DFT results

| Formula | Symmetry | Case | Theory | Remark | ΔHf [eV/atom] |
|---|---|---|---|---|---|
| tetragonal Ir3PtAl4 | P4/mmm, #123 | - | DFT-LDA | doubtful: it includes the strain energy of another functional's geometry | -0.9 |
| monoclinic Ba3LiZn2Cd3Ga6 | C2, #5 | - | optB88-vdW | doubtful: it includes the strain energy of another functional's geometry | -0.4 |
| Zr2MoN3 | C2/m | - | MACE-MPA-0 (machine-learned potential) | - | -1.2 |
| orthorhombic La4RuCu3 | Pmm2, #25 | - | HSE | - | -0.2 |
| tetragonal ScNbO4 | I41/a, #88 | - | DFT-LDA | doubtful: it includes the strain energy of another functional's geometry | -3.5 |
| ThNiPb | F-43m | - | SevenNet-l3i5 (machine-learned potential) | - | -0.5 |
| trigonal RuIr2Co2 | P-3m1, #164 | - | SevenNet-l3i5 (machine-learned potential) | - | 0.1 |
| ScCrAs2 | R-3m | - | mBEEF | doubtful: it includes the strain energy of another functional's geometry | -0.9 |
| monoclinic Zr4Se3Te5 | Pm, #6 | nanosheet, layer number N = 1 | r²SCAN+SOC | doubtful: it includes the strain energy of another functional's geometry | -1.2 |
| hexagonal Sc3Pd2In3 | P-62m, #189 | - | r²SCAN+rVV10+SOC | doubtful: it includes the strain energy of another functional's geometry | -0.8 |
| monoclinic La8Si7Ge | Cm, #8 | - | vdW-DF-C09 | doubtful: it includes the strain energy of another functional's geometry | -0.8 |
| K3TiCl6 | R-3 | - | r²SCAN | - | -2.1 |
| hexagonal Sr2Zn2GeSn | P-6m2, #187 | - | r²SCAN+rVV10 | - | -0.6 |
| orthorhombic MgHgS2 | Pna21, #33 | - | HSE | - | -0.9 |
| hexagonal YAu2In | P63/mmc, #194 | - | MACE-MPA-0 (machine-learned potential) | - | -0.7 |
| orthorhombic Ta6Mo5Co | Immm, #71 | - | GGA-PBEsol | - | -0.2 |
| hexagonal CrIr3 | P63/mmc, #194 | - | r²SCAN+rVV10 | - | -0.2 |
| triclinic NiNb2S4TeSe | P-1, #2 | - | DFT-LDA | doubtful: it includes the strain energy of another functional's geometry | -0.8 |
| orthorhombic Ca8Mg2In | Imm2, #44 | - | HSE | doubtful: it includes the strain energy of another functional's geometry | -0.1 |
| Ba6Au3As2P | Immm | - | r²SCAN | - | -1.1 |
| cubic Pt4Se3S | Pm-3m, #221 | - | BEEF-vdW | - | 0.0 |
| Ga2Al2S2Te3Se | P1 | - | MS2 | doubtful: it includes the strain energy of another functional's geometry | -0.6 |
| monoclinic AgH3NBr | P21/m, #11 | - | PET-OMat-S (machine-learned potential) | - | -0.5 |
| monoclinic CaZn3Ge2 | C2/m, #12 | - | HSE | doubtful: it includes the strain energy of another functional's geometry | -0.2 |